Calculated properties

HSE06 on r2SCAN+rVV10 geometries gives a freestanding (010)-oriented monoclinic Hf0.5Zr0.5O2 (P21/c) thin film with a thickness of 6 cation layers (Hf and Zr in alternate planes, with 2 HCl taken up on each face per 27 Å² cell) (remark: not checked against measurements; sensitive to the arrangement of H) a magnitude of the vacuum-level offset between the two faces of 0.02 eV and a shift in bulk-based ionization potential from the bare-slab value (averaged over both surfaces) of 0.31 eV.
DD-PBE0 predicts that a single Cl-for-O substitution in an amorphous InGaZnO4 model obtained by cooling at 3 K ps⁻¹ (at an O site originally bonded to Ga at 1.88 Å, Zn at 2.02 Å, Zn at 2.10 Å, In at 2.29 Å) (remark: a learned potential made the glass; not checked against measurements; one site in one model; includes a lasting rearrangement of the glass) has a (+/-) charge transition level below the CBM of -0.58 eV.
LDA gives dysprosium-doped wurtzite GaN (8.33% of cation sites) (stress-free, one quasi-random Ga44Dy4N48 cell) (remark: the same calculation in r2SCAN+rVV10 missed its lab check) a high-frequency dielectric constant perpendicular to the c axis of 5.92 and a high-frequency dielectric constant parallel to the c axis of 6.08.
harmonic transition-state theory on rev-vdW-DF2 gives the dissociation of adsorbed CH3CH(CH3)NCH into adsorbed CH3CH(CH3)NC and H on Ni(111) (remark: this method missed its lab check on barriers) a log10 k_fwd (s⁻¹) at 200 °C of 6.9, a log10 k_fwd (s⁻¹) at 300 °C of 8.1, a log10 k_fwd (s⁻¹) at 400 °C of 9.0 and a log10(k_rev/s⁻¹) at 300 °C, per site at unit coverages of 4.5.
PBE0-D3(BJ)//ωB97X-D3(BJ) gives the gas-phase dissociative ionization e⁻ + GaBr3(py) → GaBr3⁺ + pyridine + 2 e⁻ (py: pyridine) (remark: not checked against measurements) a minimum energy thermochemically required for the reaction at 0 K of 11.62 eV.
PBEsol predicts that Al2O3 (R-3c) (corundum-type structure, in hydrostatic tension) (remark: not checked against measurements; in r2SCAN an instability sets in before the peak) has an ideal strength under isotropic triaxial tension (first maximum of the Cauchy stress) of 39.7 GPa and an average engineering linear strain at the stress maximum of 12 %.
HSE06-D3(BJ)//r2SCAN+rVV10 gives a neutral Sn atom on Si's site in clean silicon (001) 2×1 surface under an equibiaxial in-plane strain of −3.0% (2.22 nm² cell) (remark: r2SCAN+rVV10 missed its lab check) a segregation energy from layer 9 to layer 6, negative if favorable of -0.02 eV.
r²SCAN predicts that an O atom (bonded to 2 In and 1 Zn; 3.35 Å from the defect) at an O vacancy holding two H (charge +2; as one H on metal and a hydroxyl; the missing O was bonded to 3 In and 1 Zn; nearest metals In at 2.1 Å, In at 2.1 Å, In at 2.6 Å, Zn at 2.7 Å and In at 3.6 Å) in amorphous multicomponent oxide with In, Ga and Zn cations in a mole ratio of 5:1:3 (remark: such values missed their lab check; a learned potential made the glass; includes a lasting rearrangement of the glass) has a ¹⁷O NMR quadrupolar coupling parameter C_Q of 5.21 MHz and an EFG asymmetry parameter η of 0.59.
rev-vdW-DF2//r2SCAN+rVV10 gives the reaction Mo(CO)6 → Mo(CO)5* + CO* at a full inhibitor layer of 1,2,4-triazole (bound by triazole → C2H3N3*; 2.7 per nm²), less one molecule per cell, on bare W(110) (1.48 nm² cell) (remark: not checked against measurements) a ΔE_rxn (separated reactants → adsorbed products) of -3.89 eV.
r2SCAN+rVV10 gives tetragonal (P42/nmc) ZrO2 with In on 6.25% of the cation sites and compensating vacancies on 1.56% of the O sites (stress-free, one quasi-random Zr30In2O63 cell) (remark: not checked against measurements) a shortest edge length of the pseudo-cubic unit cell of 5.086 angstrom, a pseudocubic lattice parameter b_pc, with a_pc ≤ b_pc ≤ c_pc of 5.088 angstrom and a max(a_pc, b_pc, c_pc) of 5.194 angstrom.
LAK on r2SCAN geometries predicts that an O atom (neighbours Ga at 1.85 Å (which has 4 O), Ga at 1.86 Å (3 O), Zn at 2.02 Å (4 O); 3.07 Å from the defect) at an O vacancy (charge +1; the missing O was bonded to 3 Ga; nearest metals Ga at 1.7 Å, Ga at 2.7 Å, Ga at 3.2 Å, Zn at 3.3 Å and Zn at 3.4 Å) in amorphous multicomponent oxide with In, Ga and Zn cations in a mole ratio of 1:2:1 (remark: not checked against measurements; a learned potential made the glass; this form is never the stable one in HSE06) has a ¹⁷O isotropic hyperfine coupling constant of -66.9 MHz, a principal ¹⁷O hyperfine coupling constant of smallest magnitude of -53.8 MHz, a principal ¹⁷O HFCC (middle in magnitude) of -54.1 MHz and a largest-magnitude principal value of the ¹⁷O hyperfine tensor of -92.7 MHz.
ωB97M-V//ωB97X-D3(BJ) predicts that gas-phase cleavage of BCl3(NH3)⁺ into BCl3 and NH3 with charge retention on NH3 (remark: not checked against measurements) has a dissociation energy D_0 of 1.09 eV.
r2SCAN+rVV10 predicts that substitutional defect Zr_W in an unsupported 2H-WSe2 sheet one monolayer thick (remark: such values missed their lab check) has a (-/2-) charge transition level above the VBM of 1.42 eV, a (-/2-) charge transition level below the CBM of 0.28 eV and a Fermi-level position of the -1/-2 charge-state transition, with the vacuum level as zero of -3.92 eV.
PBEsol ΔSCF on HSE06 geometries predicts that an N atom (bonded to 1 Si at 1.90 Å and 3 Ga at 1.97 to 2.12 Å; 5.1 Å from the defect's centre; 0.6 Å into the Al0.25Ga0.75N from the interface at the N face (000-1) of Al0.25Ga0.75N) at an N vacancy (charge +1; 1.4 Å into the amorphous Si3N4 from the interface at the N face (000-1) of Al0.25Ga0.75N) in a stack of Al0.25Ga0.75N/Si3N4 heterostructure formed on the polar surfaces of Al0.25Ga0.75N (remark: atoms' shifts narrowly missed their lab check; one small model of the interface; atoms move off their sites) has a N 1s core-level shift (CLS) from the mean binding energy inside the Al0.25Ga0.75N in the absence of the defect of 0.90 eV, an initial-state component of the N 1s binding-energy shift, referenced to the average peak position inside the pristine Al0.25Ga0.75N of 1.12 eV and a screening part of ΔBE(N 1s) vs. avg. BE inside defect-free Al0.25Ga0.75N of -0.22 eV.
transition-state theory on rev-vdW-DF2//r2SCAN+rVV10 predicts that the reaction O-[C6H15Si]* + HfCp(NMe2)3 → O-Hf(C5H5)(NMe2)2* + [C6H15Si]NMe2 (HfCp(NMe2)3 = (cyclopentadienyl)tris(dimethylamido)hafnium) at a full inhibitor layer of butyl(dimethylamino)dimethylsilane (bound by SiMe2(nBu)(NMe2) + H* → SiC6H15* + C2H7N; 2.5 per nm²), less one molecule per cell, on amorphous HfO2 with 6.7 OH per nm² (1.19 nm² cell, gas at 10 Pa) (remark: not checked against measurements; from a constrained structure, not a true saddle; one patch of a glass that a learned potential made; with estimated vibrations) has a log10 of the rate constant from the adsorbed state in s⁻¹ at 250 °C of -27.2.
ωB97M-V//ωB97X-D3(BJ) predicts that dissociative electron capture by gaseous SiH3(SH) to form the SiH3⁻ anion and neutral SH (remark: not checked against measurements) has a minimum energy thermochemically required for the reaction at 0 K of 2.32 eV.
r²SCAN predicts that Co on Cu's site at the extrinsic stacking fault on (111) in Cu (Fm-3m) (remark: this method missed its lab check) has a change in fault energy per 1% of sites, estimated for a dilute random solid solution of 6.3 mJ/m².
HSE06 on r2SCAN+rVV10 geometries predicts that Mg-doped monoclinic ZrO2 (P21/c) with Mg on 6.25% of cation sites and charge-compensating vacancies on 3.12% of O sites (stress-free, one quasi-random Zr30Mg2O62 cell) (remark: not checked against measurements) has a theoretical energy gap (counting any defect levels) of 5.16 eV.
HSE06 on r2SCAN geometries gives an O atom (bonded to 1 In, 1 Ga and 2 Zn; 2.90 Å from the defect) (the higher in coupling of 2 such) at an O vacancy (charge 0; the missing O was bonded to 1 In, 1 Ga and 1 Zn; nearest metals Ga at 1.5 Å, Zn at 1.6 Å, In at 2.2 Å, Zn at 3.3 Å and Zn at 3.4 Å) in amorphous multicomponent oxide with In, Ga and Zn cations in a mole ratio of 2:1:2 (remark: such values missed their lab check; a learned potential made the glass) a ¹⁷O NMR quadrupolar coupling parameter C_Q of 3.20 MHz.
transition-state theory on ωB97M-V//r2SCAN+rVV10 predicts that the reaction N-H* + TiBr4 → N-TiBr3* + HBr on a-Si3N4 with 4.3 NH2/nm² and 4.3 NH/nm² (1.16 nm² cell, gas at 10 Pa) (remark: r2SCAN+rVV10 missed its lab check on sticking probabilities; includes a surface proton's move; its edge-sharing tetrahedra may be unusually reactive; one patch of a glass that a learned potential made; the adsorbed by-product has given its proton to another atom; the saddle may be that of another motion; the slab has a lower form) has a log10(net TOF / s⁻¹) at 150 °C, without competing reactions of -3.2, a log10(net TOF / s⁻¹) at 250 °C, without competing reactions of -0.1, a log10(net TOF / s⁻¹) at 350 °C, without competing reactions of 2.0 and a log10(net TOF / s⁻¹) at 450 °C, without competing reactions of 2.5.
r2SCAN+rVV10 on r2SCAN geometries gives an extra Sc atom in amorphous Al2O3 (Fermi level at mid-gap) (remark: not checked against measurements; a learned potential made the glass) a q of the most stable charge state of 3 e.
r2SCAN+rVV10 predicts that the reaction Zn* + F* + Hacac(g) → Zn(acac)* + HF(g) at a top Zn atom (originally bonded to 4 F and 1 O) on fluorinated (10-10) facet of wurtzite-phase ZnO carrying 11.9 F per square nanometre (1.34 nm² cell) (remark: not checked against measurements; the surface is metastable, as it has a lower form) has a reaction energy for uptake of the ligand of -0.81 eV.
harmonic transition-state theory on RPBE//rev-vdW-DF2 predicts that the reaction CHOH* → COH* + H* on Ru/Si-terminated CsCl-type RuSi(110) has a log10 k_fwd (s⁻¹) at 200 °C of 4.5, a log10 k_fwd (s⁻¹) at 300 °C of 5.9, a log10 k_fwd (s⁻¹) at 400 °C of 6.9 and a log10(k_rev/s⁻¹) at 300 °C, per site at unit coverages of 8.3.
harmonic transition-state theory on RPBE//rev-vdW-DF2 gives the surface reaction CH3CH2CHC(a) → CH3CHCHC(a) + H(a) on the Si termination of TiSi(210) (unit cell axes b < c < a) a log10 k_fwd (s⁻¹) at 200 °C of 8.8, a log10 k_fwd (s⁻¹) at 300 °C of 9.5, a log10 k_fwd (s⁻¹) at 400 °C of 9.9 and a log10(k_rev/s⁻¹) at 300 °C, per site at unit coverages of 9.6.